Simulation summary

We ran r2SCAN+rVV10 and r2SCAN on tetragonal Ag2CdGeTe4 (I-4, tetragonal) (remark: signs depend on the cell's orientation) and found that its piezoelectric constant d14 is -7.7 pC/N, its piezoelectric constant d15 is -1.2 pC/N, its piezoelectric constant d31 is -1.0 pC/N and its piezoelectric constant d36 is 1.1 pC/N.